First-principles data

Si(111) slab with every first-layer Si singly terminated by H, surface Si atom (bonded to 3 Si, and to S of the adsorbate; level with the adsorbate-free surface's top heavy atom) beside reacted atomic S (turned into SH (with H from the slab, on Si)), at a coverage of 0.87/nm² by HSE06 ΔSCF on r2SCAN+rVV10 geometries (remark: its lab check passed, but had no case like this; other products may be lower) -> binding energy Eb of the silicon 2p3/2 level with respect to the vacuum level of the surface without adsorbates (calibrated to one measured line) 104.62 eV, Si 2p3/2 core-level shift with respect to the substrate line 0.56 eV
bare Si0.5Ge0.5(100), with buckled dimers (p(2×2)), surface Si atom (bonded to Si and Ge, and to 2 O of the adsorbate; 0.8 Å below the adsorbate-free surface's top heavy atom) beside reacted O2 (split into O (on Si) and O (on Ge and Si)), coverage 0.82 per nm² by PBEsol ΔSCF on r2SCAN+rVV10 geometries (remark: one random arrangement of the alloy; other products may be lower) -> binding energy Eb of the silicon 2p3/2 level with respect to the vacuum level of the surface without adsorbates (calibrated to one measured line) 105.54 eV, Si 2p3/2 core-level shift with respect to the substrate line 1.24 eV